{"formula": "bare β-Ga2O3(010)", "case": "surface Ga atom (bonded to 3 O, and to O of the adsorbate; 0.1 Å above the adsorbate-free surface's top heavy atom) beside reacted acetylacetone (enol) (split into C5H7O2 (on Ga) and H (on O)), coverage 0.73 per nm²", "xc": "r2SCAN on r2SCAN+rVV10 geometries", "remark": "the surface is metastable, as it has a lower form; other products may be lower", "atoms-in-molecules (AIM) charge on Ga in the ground state [e]": 1.96, "Bader charge of Ga with the core hole (hole charge included) [e]": 2.35}
{"formula": "SiH₃I adsorbate on Mo₃Si(110), Si-terminated", "xc": "rev-vdW-DF2", "remark": "some starts fell apart, so it may be short-lived", "zero-point energy change on adsorption (ΔZPE) [eV]": 0, "net atoms-in-molecules (AIM) charge of the adsorbate [e]": -0.43, "ΔΦ upon adsorption (1 adsorbate per 1.35 nm²) [eV]": 0.10, "upper end of the adsorbate's harmonic vibrational spectrum [cm⁻¹]": 2141}
{"formula": "F-terminated Si₀.₅Ge₀.₅(100)-(2×1) surface with one F per dimer atom", "case": "etch step (*Si)SiF3 + F2(g) → *SiF + SiF4(g) (F2 breaking the last Si-Si back bond; once the site has reacted with 2 F2), at a site where one Si atom starts bonded to F at 1.56, F at 1.59, F at 1.60, Si at 2.34 Å, 1.22 nm² cell", "xc": "r2SCAN+rVV10", "remark": "one random arrangement of the alloy", "d(Si–F) of the new bond in the product [Å]": 1.61}
{"formula": "single Pt adatom on a free-standing pristine 1H-WSe₂ monolayer", "xc": "HSE06+rVV10 on r2SCAN+rVV10 geometries", "remark": "the same calculation in r2SCAN+rVV10 missed its lab check", "adsorption energy at the most stable site, relative to the isolated atom (positive = bound) [eV]": 2.58, "saddle-point energy for passing through, measured from the free-atom limit [eV]": -0.15}
{"formula": "gas-phase reaction Sn(NMe2)3 → Sn(NMe2)2 + NMe2", "xc": "PBE0-D3(BJ)", "d(Sn-N) to the leaving ligand in the reactant [Å]": 2.069, "total Wiberg-Mayer bond index to the leaving ligand": 0.83, "relaxed stretching force constant of the bond being broken [N/m]": 189, "Σq_Bader over the atoms of the leaving ligand, reactant state [e]": -0.47, "electronic dissociation energy to frozen fragments [kJ/mol]": 128}
{"formula": "gas-phase ion-pair formation e⁻ + BH3(NMe3) → BH2(NMe3)⁺ + H⁻ + e⁻", "xc": "ωB97M-V//ωB97X-D3(BJ)", "remark": "not checked against measurements", "0 K thermochemical threshold energy [eV]": 8.68}
{"formula": "uncovered Pt(111) substrate", "case": "one impact of a neutral 6.8 eV Xe atom, incident at 30° from the normal, on a line that passes 0.61 Å from Pt at the top and 0.42 Å from Pt 2.3 Å below the top, slab at 0 K", "xc": "r2SCAN molecular dynamics", "remark": "not checked against measurements; one trajectory, not a mean", "N_broken (slab bonds, final)": 0.00}
{"formula": "aqueous cleavage of the Ga-O bond of Ga(OH)2(H2O)-OIn(OH)2(H2O) (a cluster model of an oxide of In, Ga, Zn or Sn, such as IGZO or ITO) by HF2⁻", "case": "3 further explicit waters, etchant at 1 mol/L, a path on which the metal first binds the new group", "xc": "ωB97M-V/C-PCM//B3LYP-D4", "remark": "this method missed its lab check; no saddle was found, so a constrained structure stands in for it; includes the metal's uptake of water; the metal may hold too few waters; forms with a further bridge, which can be much lower, were left out", "Gibbs free energy change from the isolated reactants to transition state 3 (gallium–oxygen bond scission) at 25 °C [kJ/mol]": -59.0}